Calculated properties

GGA-PBEsol gives O substituting for As in a sheet of BAs (1 in 16) a work function of 4.05 eV.

r2SCAN+rVV10 predicts that the Al4CuPt(110) surface (Cmme, No. 67) (d_slab = 6.6 Å) has a work function of 4.58 eV.

DFT-LDA predicts that the PtIr(10-10) surface (R-3m, No. 166) (d_slab = 4.7 Å) has a work function of 5.97 eV.

GGA-PBEsol predicts that the rock-salt lanthanum monoselenide(110) surface (d_slab = 8.5 Å) has a work function of 2.57 eV.

GGA-PBE gives the NbSiC2(11-20) surface (R3m, No. 160) (d_slab = 8.0 Å) a work function of 3.96 eV.

GGA-PBE predicts that the (111) surface of Tl2WCl6 (Fm-3m) (5.8 Å film) has a work function of 4.48 eV.

DFT-LDA gives the (10-11) surface of As3P (R-3m) (21.7 Å film) a work function of 4.65 eV.

GGA-PBE gives a (10-10) film of MoP (molybdenum monophosphide) (approximately 8 Å thick) a work function of 4.81 eV.

GGA-PBEsol gives the Ni2Fe3(110) surface (C2/m, No. 12) (d_slab = 3.7 Å) a work function of 4.64 eV.

GGA-PBEsol predicts that a (001) film of HfC (hafnium(IV) carbide) (approx. thickness 12 Å, Ti instead of the outermost Hf) has a work function of 4.92 eV.

DFT-LDA predicts that a sheet of FePTe3 (R-3, No. 148) (1-layer) (remark: doubtful) has a work function of 4.88 eV.

GGA-PBE gives the Sn4Cu(110) surface (Ccce, No. 68) (d_slab = 5.6 Å) a work function of 4.35 eV.

r2SCAN meta-GGA predicts that a neutral Se-site vacancy (4-fold site) in a sheet of HfSrSe6 (32-atom simulation cell) (remark: doubtful) has a work function of 4.95 eV.

optB88-vdW predicts that the AlMnCrSb(001) surface (P21, No. 4) (d_slab = 9.9 Å) has a work function of 4.20 eV.

GGA-PBE gives the AlTi2C MAX phase(11-20) surface (P63/mmc, No. 194) (d_slab = 4.6 Å) a work function of 3.74 eV.

DFT-LDA gives the Ti5WC6(100) surface (C2/m, No. 12) (d_slab = 12.8 Å) a work function of 4.35 eV.

WC predicts that the Mg3STe2(11-20) surface (P-3m1, No. 164) (d_slab = 6.0 Å) has a work function of 4.59 eV.

r2SCAN meta-GGA gives the β-strontium disilicide(110) surface (I41/amd, No. 141) (d_slab = 7.9 Å) a work function of 3.37 eV.

GGA-PBE predicts that the rutile vanadium(IV) oxide(100) surface (d_slab = 4.5 Å) has a work function of 5.33 eV. When VO2 (P21/c) is measured, the work function is 4.81 eV.

DFT-LDA gives the FeCo(11-20) surface (P-6m2, No. 187) (d_slab = 7.4 Å) (remark: doubtful) a work function of 4.35 eV.

GGA-PBEsol gives the NiCo2Ti2Si4(11-20) surface (P3m1, No. 156) (d_slab = 5.6 Å) a work function of 4.51 eV.

GGA-PBEsol predicts that the ordered PbS0.5Se0.5(11-20) surface (R-3m, No. 166) (d_slab = 6.5 Å) has a work function of 4.43 eV.

GGA-PBEsol predicts that the PtRh(10-10) surface (R-3m, No. 166) (d_slab = 5.5 Å) has a work function of 5.28 eV.

optB86b-vdW gives the CsCl-type InPd(110) surface (d_slab = 13.8 Å) a work function of 4.70 eV.

r2SCAN meta-GGA predicts that the AlIn3Sc2N6(010) surface (C2/m, No. 12) (d_slab = 4.8 Å) (remark: doubtful) has a work function of 3.72 eV.

revPBE predicts that the NiCoW2(110) surface (Pmmm, No. 47) (d_slab = 8.7 Å) has a work function of 4.95 eV.

revPBE gives a (001) film of Ag (metallic silver) (approximately 12 Å thick) a work function of 4.08 eV.

GGA-PBEsol gives the SnCoAg2(100) surface (P4/nmm, No. 129) (d_slab = 6.1 Å) a work function of 4.44 eV.

GGA-PBEsol gives the ordered Hf0.5Ti0.5Si(010) surface (P21/m, No. 11) (d_slab = 3.7 Å) a work function of 4.21 eV.

GGA-PBE gives the (001) surface of Ti2Ag (I4/mmm) (6.0 Å film) a work function of 3.98 eV.

DFT-LDA predicts that the Sn2Ni3Sb2(001) surface (C2/m, No. 12) (d_slab = 15.1 Å) has a work function of 4.43 eV.

revPBE+D3(BJ) predicts that a neutral Te-on-P antisite defect in a sheet of AsPTe3 (30-atom simulation cell) has a work function of 3.82 eV.